First-principles data

Q: What does r2SCAN+rVV10 give for amorphous 78.4ZnO·13.6In2O3·8WO3 (remark: a learned potential made the glass)?
A: The density is 6.153 g/cm³, the Young's modulus is 88.1 GPa, the mean coordination of the cations is 4.58, the mean bond length is 2.019 Å and the formation energy is -1.68 eV/atom.

Q: What does r2SCAN+rVV10 give for a-Al0.63La0.37O0.93N0.38 (remark: a learned potential made the glass)?
A: The density is 4.623 g/cm³, the Young's modulus is 112 GPa, the mean coordination of the cations is 5.04, the mean bond length is 2.167 Å and the formation energy is -2.81 eV/atom.

Q: What does a learned potential give for a-Ge18Sb11Te71?
A: The density is 5.583 g/cm³, the number density is 28.72 atoms/nm³ and the mean coordination is 2.774.

Q: What does a learned potential give for a-As19Te62.4S18.6?
A: The density is 5.122 g/cm³, the number density is 30.91 atoms/nm³ and the mean coordination is 2.46.

Q: What does r2SCAN+rVV10 give for amorphous Hf42Zr30La28 oxide (remark: a learned potential made the glass)?
A: The density is 7.269 g/cm³, the Young's modulus is 115 GPa, the mean coordination of the cations is 6.58, the mean bond length is 2.232 Å and the formation energy is -3.73 eV/atom.

Q: What does a learned potential give for amorphous 34.7Al2O3·30.6La2O3·34.7SiO2?
A: The density is 4.241 g/cm³, the number density is 70.56 atoms/nm³ and the mean coordination of the cations is 5.249.

Task: estimate the DFT-r2SCAN result for Co68B22P10 amorphous alloy (remark: a learned potential made the glass).
Answer: density 7.850 g/cm³, mean coordination 11.6, mean bond length 2.370 Å and formation energy -0.0716 eV/atom

Q: What does DFT-r2SCAN give for a-Zr80N20 (remark: a learned potential made the glass)?
A: The density is 6.435 g/cm³, the mean coordination is 11.2, the mean bond length is 3.022 Å and the formation energy is -0.607 eV/atom.

Q: What does DFT-r2SCAN give for Co60Al11B29 amorphous alloy (remark: a learned potential made the glass)?
A: The density is 7.280 g/cm³, the mean coordination is 11.9, the mean bond length is 2.371 Å and the formation energy is -0.0934 eV/atom.

Q: What does r2SCAN+rVV10 give for a-Zr0.63Hf0.17Sr0.13Al0.07O1.223N0.408 (remark: a learned potential made the glass)?
A: The density is 5.966 g/cm³, the Young's modulus is 121 GPa, the mean coordination of the cations is 6.03, the mean bond length is 2.193 Å and the formation energy is -3.06 eV/atom.

Task: estimate the r2SCAN+rVV10 result for amorphous 44La2O3·31Ta2O5·25Al2O3 (remark: a learned potential made the glass).
Answer: density 6.432 g/cm³, Young's modulus 98.9 GPa, mean coordination of the cations 6.13, mean bond length 2.223 Å and formation energy -3.44 eV/atom

Task: estimate the r2SCAN+rVV10 result for a-Ge10As32S58 (remark: a learned potential made the glass).
Answer: density 3.055 g/cm³, Young's modulus 15.3 GPa, mean coordination 2.52, mean bond length 2.285 Å and formation energy -0.132 eV/atom

Q: What does r2SCAN+rVV10 give for a-Si0.78B0.22O1.594N0.197 (remark: a learned potential made the glass)?
A: The density is 2.170 g/cm³, the Young's modulus is 63.7 GPa, the mean coordination of the cations is 3.77, the mean bond length is 1.594 Å and the formation energy is -2.63 eV/atom.

Task: estimate the r2SCAN+rVV10 result for a-Ge5Te72Se23 (remark: a learned potential made the glass).
Answer: density 5.417 g/cm³, Young's modulus 18.6 GPa, mean coordination 2.29, mean bond length 2.707 Å and formation energy 0.0769 eV/atom

Q: What does r2SCAN+rVV10 give for amorphous 45.4Al2O3·46.2SiO2·8.5Y2O3 (remark: a learned potential made the glass)?
A: The density is 3.129 g/cm³, the Young's modulus is 110 GPa, the mean coordination of the cations is 4.52, the mean bond length is 1.836 Å and the formation energy is -3.20 eV/atom.

Task: estimate the r2SCAN+rVV10 result for amorphous 34.4BaO·31.1HfO2·23.3SiO2·11.1Nb2O5 (remark: a learned potential made the glass).
Answer: density 5.626 g/cm³, Young's modulus 69.7 GPa, mean coordination of the cations 6.04, mean bond length 2.292 Å and formation energy -3.30 eV/atom

Q: What does r2SCAN+rVV10 give for a-Zr0.55Hf0.32Si0.07Al0.06O1.111N0.572 (remark: a learned potential made the glass)?
A: The density is 6.756 g/cm³, the Young's modulus is 160 GPa, the mean coordination of the cations is 5.94, the mean bond length is 2.112 Å and the formation energy is -2.89 eV/atom.

Task: estimate the r2SCAN+rVV10 result for amorphous 58.9ZrO2·17.9HfO2·17.9SiO2·5.3Y2O3 (remark: a learned potential made the glass).
Answer: density 5.563 g/cm³, Young's modulus 126 GPa, mean coordination of the cations 5.96, mean bond length 2.091 Å and formation energy -3.57 eV/atom

Task: estimate the r2SCAN+rVV10 result for a-Ge30Te49Se21 (remark: a learned potential made the glass).
Answer: density 5.097 g/cm³, Young's modulus 20.8 GPa, mean coordination 2.66, mean bond length 2.581 Å and formation energy -0.0214 eV/atom

Task: estimate the r2SCAN+rVV10 result for a-(In2O3)0.575(ZnO)0.425 (remark: a learned potential made the glass).
Answer: density 6.569 g/cm³, Young's modulus 99.7 GPa, mean coordination of the cations 5.20, mean bond length 2.117 Å and formation energy -1.71 eV/atom

Task: estimate the r2SCAN+rVV10 result for a-Ge9Sb15Te32S44 (remark: a learned potential made the glass).
Answer: density 4.416 g/cm³, Young's modulus 20.0 GPa, mean coordination 2.43, mean bond length 2.507 Å and formation energy -0.106 eV/atom

Q: What does a learned potential give for a-Ge34Se66?
A: The density is 3.974 g/cm³, the number density is 31.16 atoms/nm³ and the mean coordination is 2.688.

Task: estimate the r2SCAN+rVV10 result for amorphous 52ZnO·33SnO2·15WO3 (remark: a learned potential made the glass).
Answer: density 6.357 g/cm³, Young's modulus 100 GPa, mean coordination of the cations 5.03, mean bond length 2.007 Å and formation energy -1.80 eV/atom

Q: What does r2SCAN+rVV10 give for a-Si15Se85 (remark: a learned potential made the glass)?
A: The density is 3.789 g/cm³, the Young's modulus is 11.3 GPa, the mean coordination is 2.30, the mean bond length is 2.324 Å and the formation energy is -0.135 eV/atom.